First-principles data

[r2SCAN+U] tetragonal V4O5 (I4/m): theoretical density = 5.17 g/cm³, formation energy ΔE_cp relative to the most competing phases = 5 meV per atom
[r²SCAN] NbCu2 (I4/mmm): calculated energy band gap = 0.0 eV
[r2SCAN+U+rVV10] monoclinic Ni2ZrRuCl12 (Pc) (remark: the magnetic order is undecided): site magnetic moment (max.) = 1.67 μB, magnetisation μ_0M = 0.06 T, magnitude of the spin polarisation P at the Fermi energy = 100 %, energy by which FM order is favored over the best competing order = -1 meV per magnetic atom
[rev-vdW-DF2] orthorhombic SiNBr (Pca2_1): theoretical density = 3.54 g/cm³, formation energy ΔE_cp relative to the most competing phases = 8 meV per atom
[r²SCAN] monoclinic TiPd3Si3 (Pm): magnetic moment = 0.0 μB per atom
[r2SCAN+rVV10] tetragonal ScIn3Se6 (P-4m2): magnetic moment = 0.0 μB per atom
[r²SCAN] antiferroelectric KCN (010): E_surf = 0.1 J/m^2
[r²SCAN] tetragonal Fe2ZnAl3 (I4_122): E(lowest collinear) − E(spin spiral) = 0.0 meV per magnetic atom, twist rate of the spin spiral = 0 ° per nm, deviation from collinearity of the nearest mutually rotated spins in the spin spiral = 0.00 degrees, fraction of the spin-twist energy cost canceled by competing exchange interactions = 85 %
[r2SCAN+U] triclinic Fe3Cr2O6 (P-1): magnetic moment = 0.0 μB per atom
[r²SCAN] tetragonal TaNb4Fe4Si4 (210) (I4/m): E_surf = 2.7 J/m^2
[r²SCAN] orthorhombic CoNi2Ge2 (Pbcm): average volume per atom = 12 Å³ per atom
[GGA-PBEsol] Pa2SiC2 (I4/mmm): average volume per atom = 15 Å³ per atom